[optB88-vdW//rev-vdW-DF2] the reaction Mo(HCl)(NH2)* → Mo(NH2)* + HCl* on Mo/N-terminated β-Mo2N(001) (remark: the same calculation in rev-vdW-DF2 missed its lab check; only an estimate, as no saddle converged; further bonds break past the saddle): barrier height from the adsorbed reactant to the transition state = 0.32 eV
[optB88-vdW//rev-vdW-DF2] reaction MoH(EtCp)2* → Mo(EtCp)2* + H* on Mo(110) (remark: the same calculation in rev-vdW-DF2 missed its lab check): barrier height from the adsorbed reactant to the transition state = 0.11 eV
[optB88-vdW//rev-vdW-DF2] the reaction Ru(cyclo[CCHCHCHCHCH])(chd)* → Ru(chd)* + cyclo[CCHCHCHCHCH]* on Ru/Si-terminated CsCl-type RuSi(110), chd: 1,3-cyclohexadiene (remark: the same calculation in rev-vdW-DF2 missed its lab check): barrier height from the adsorbed reactant to the transition state = 0.76 eV
[optB88-vdW//rev-vdW-DF2] surface decomposition of CHOH* to COH* + H* on the Si termination of Mo₅Si₃(110) (remark: the same calculation in rev-vdW-DF2 missed its lab check): barrier height from the adsorbed reactant to the transition state = 0.48 eV
[r2SCAN+rVV10//rev-vdW-DF2] reaction AlH3(N(CH3)3)* → AlH2(N(CH3)3)* + H* on Al-terminated θ-CuAl2(001) precovered with 1.1 acac per nm², 1.83 nm² cell, acac: acetylacetonate (remark: the same calculation in rev-vdW-DF2 missed its lab check on clean surfaces' barriers): barrier height from the adsorbed reactant to the transition state = 0.52 eV, apparent activation energy relative to the gas-phase reactant = -1.34 eV
[rev-vdW-DF2] the reaction CCHC* → CHC* + C* on Co(0001) (remark: this method missed its lab check; the barrier may be too low, as DFT didn't follow the whole path): barrier height from the adsorbed reactant to the transition state = 1.08 eV
[RPBE//rev-vdW-DF2] cleavage of a bond to I in SiI₃N(C(CH₃)(NCH₃))(CH₃)* forming SiI₂N(C(CH₃)(NCH₃))(CH₃)* and I* on CoSi(100) terminated by a mixed Co/Si layer (remark: a lower, chelated state may have been missed; the saddle is mainly another motion than the bond's breaking; the reactant is unbound in this method, so this means little; the top lies below the separated reactants or products): barrier height from the adsorbed reactant to the transition state = -0.20 eV
[r2SCAN+rVV10//rev-vdW-DF2] the reaction SiCl3N(CH3)2* → N(CH3)2* + SiCl3* on Ni/Si-terminated NiSi(111) (remark: the same calculation in rev-vdW-DF2 missed its lab check; only an estimate, as no saddle converged; further bonds break past the saddle): barrier height from the adsorbed reactant to the transition state = 1.02 eV, apparent activation energy relative to the gas-phase reactant = 0.16 eV
[RPBE//rev-vdW-DF2] decomposition of adsorbed Si(CH₃)₂ to adsorbed SiCH₃ and adsorbed CH₃ on the Ir(111) surface: barrier height from the adsorbed reactant to the transition state = 0.33 eV
[rev-vdW-DF2] dissociation of adsorbed cyclo[CH(O)CHCHCHCHCH] into cyclo[CCHCH(O)CHCHCH]* and H* on Rh(211) (remark: this method missed its lab check): barrier height from the adsorbed reactant to the transition state = 0.88 eV
[RPBE//rev-vdW-DF2] the reaction Ru(C6H6)(chd)* → Ru(cyclo[CCHCHCHCHCH])(chd)* + H* on Ru(0001) precovered with 3.8 NH per nm², 1.59 nm² cell, chd: 1,3-cyclohexadiene (remark: the reactant is unbound in this method, so this means little): barrier height from the adsorbed reactant to the transition state = 0.47 eV
[rev-vdW-DF2] decomposition of surface-bound CHCHCHCHCCHC to surface-bound CCHCHCHCCHC and hydrogen adatom on Ni(111) (remark: this method missed its lab check): barrier height from the adsorbed reactant to the transition state = 0.50 eV
[RPBE//rev-vdW-DF2] CH₃OH_ads → CH₃_ads + OH_ads on ScSi(010) (Sc/Si-term., c < a < b) (remark: the program warned about an electronic state): barrier height from the adsorbed reactant to the transition state = 0.96 eV
[rev-vdW-DF2] bond scission in SiH₂F₂* yielding SiH₂F* + F* on hexagonal MoSi₂(101̄1) terminated by Si atoms (remark: this method missed its lab check): barrier height from the adsorbed reactant to the transition state = 0.80 eV, apparent activation energy relative to the gas-phase reactant = 0.55 eV
[RPBE//rev-vdW-DF2] the reaction Ni(CH2CHCH2)2* → Ni(CH2CHCH2)* + CH2CHCH2* on Si-terminated NiSi2(111): barrier height from the adsorbed reactant to the transition state = 0.08 eV, apparent activation energy relative to the gas-phase reactant = -1.44 eV
[r2SCAN+rVV10//rev-vdW-DF2] the reaction NH* → H* + N* on Si-terminated tetragonal WSi2(112) (remark: the same calculation in rev-vdW-DF2 missed its lab check; the surface itself rearranges): barrier height from the adsorbed reactant to the transition state = 1.35 eV
[optB88-vdW//rev-vdW-DF2] transfer of CH₃ from adsorbed Al(CH₃) to the Al/Ni-terminated NiAl(110) surface, leaving Al* (remark: the same calculation in rev-vdW-DF2 missed its lab check): barrier height from the adsorbed reactant to the transition state = 1.47 eV
[rev-vdW-DF2] the reaction CH3CH* → CH3* + CH* on Al/Co-terminated CoAl(110) (remark: this method missed its lab check): barrier height from the adsorbed reactant to the transition state = 1.16 eV
[RPBE//rev-vdW-DF2] surface decomposition of RuH(PF₃)₂* to Ru(PF₃)₂* + H* on the Al termination of RuAl(100): barrier height from the adsorbed reactant to the transition state = 0.92 eV
[r2SCAN+rVV10//rev-vdW-DF2] the reaction CH3CHCH2* → CH3CHCH* + H* on Al-terminated γ-TiAl(110) (remark: the same calculation in rev-vdW-DF2 missed its lab check; the slab's lower magnetic state isn't used): barrier height from the adsorbed reactant to the transition state = 0.53 eV, apparent activation energy relative to the gas-phase reactant = 0.08 eV
[RPBE//rev-vdW-DF2] the reaction SiClI2* → SiClI* + I* on Si-terminated C49-TiSi2(021) (axes a < c < b) (remark: the surface itself rearranges; an adsorbate has partly split; the barrier may be far too high, as the path may not begin at the reactant's lowest pose): barrier height from the adsorbed reactant to the transition state = 0.10 eV
[RPBE//rev-vdW-DF2] Me-amd loss from adsorbed Al(Me-amd)(C₂H₅), giving Al(C₂H₅)* + Me-amd*, on Al/Ir-terminated IrAl(110), Me-amd: N,N'-dimethylacetamidinate (remark: the saddle has no imaginary mode on a rigid slab): barrier height from the adsorbed reactant to the transition state = 0.11 eV
[r2SCAN+rVV10//rev-vdW-DF2] AlH(N(CH₃)₂)* → AlH* + N(CH₃)₂* on Al/Sc-terminated Al₃Sc(111) (remark: the same calculation in rev-vdW-DF2 missed its lab check): barrier height from the adsorbed reactant to the transition state = 1.45 eV
[r2SCAN+rVV10//rev-vdW-DF2] surface decomposition of SiCl₂F₂* to SiClF₂* + Cl* on the Si termination of CoSi₂(111) (remark: the same calculation in rev-vdW-DF2 missed its lab check): barrier height from the adsorbed reactant to the transition state = 1.00 eV, apparent activation energy relative to the gas-phase reactant = 0.65 eV